First-principles data

At the r2SCAN+rVV10 level, the reaction Hf-O + H2O → Hf-OH + H-O of one molecule with one Hf-O bond in HfO₂ in non-crystalline form (at one 1.92 Å bond picked for a low transition state and for a low product, with the attacked Hf bonded to 7 O, and the leaving O to 2 Hf at an angle of 113° to the bond, with the molecule beside it, before it reacts) (remark: a learned potential made the glass; other bonds change too) shows a Bader charge of the attacked Hf of 2.62 e, a Bader charge of the leaving O of -1.24 e, a Bader charge of the molecule's O of -1.33 e and a Bader charge of the transferred H of 0.66 e.

According to r2SCAN+rVV10, the reaction Hf-N + NH3 → Hf-NH2 + H-N of one molecule with one Hf-N bond in Hf₂Si₂O₅N₂ in non-crystalline form (at one 2 Å bond picked as typical, with the attacked Hf bonded to 5 O and 1 N, and the leaving N to 2 Si and 1 Hf at angles of 100° and 139° to the bond, with the molecule beside it, before it reacts) (remark: a learned potential made the glass; other bonds change too) has a Bader charge of the attacked Hf of 2.53 e, a Bader charge of the leaving N of -2.11 e, a Bader charge of the molecule's N of -1.32 e and a Bader charge of the transferred H of 0.49 e.